DFT results

| Formula | Space group | Functional | Rigidity modulus [GPa] | Tensile modulus [GPa] |
|---|---|---|---|---|
| MnZnGeO4 | #62 | r²SCAN+U+rVV10 | 49 | 131 |
| LiInTe2 (lithium indium telluride) | #166 | r²SCAN+rVV10 | 24 | 59 |
| K3Ag3P2 (potassium silver phosphide) | #166 | r²SCAN+rVV10 | 14 | 36 |
| Ta2Mn3Co intermetallic | #194 | DFT-r2SCAN | 109 | 268 |
| Mn2O(AsO4) | C2/c | DFT-r2SCAN | 52 | 134 |
| ZnCr2Te4 (zinc chromium telluride) | #227 | DFT-r2SCAN | 29 | 75 |
| BaRu2O6 (barium ruthenium oxide) | #162 | DFT-r2SCAN | 38 | 100 |
| B3Se | #164 | r²SCAN+rVV10 | 38 | 91 |
| V2Ti4Sc2La2Sr5Sb2O17 | #139 | DFT-r2SCAN | 74 | 186 |
| Ti2MoC3 (titanium molybdenum carbide) | #62 | DFT-r2SCAN | 211 | 507 |
| Ni5Pt7 intermetallic | #123 | DFT-r2SCAN | 93 | 247 |
| RhTi4N3 (rhodium titanium nitride) | #194 | DFT-r2SCAN | 85.6 | 231 |
| Lu2Cu2O7 (lutetium copper oxide) | #227 | r²SCAN+U | 72 | 192 |
| V3CrNi8 intermetallic | #69 | DFT-PBEsol | 109 | 285 |
| Be3SiB2 | #206 | DFT-r2SCAN | 196 | 421 |
| CaMn4Al8 intermetallic | #139 | DFT-r2SCAN | 68 | 160 |